Simulation summary

1. Mo₃CrC₃ in Amm2: r²SCAN net spin moment 0.01 Bohr magnetons per atom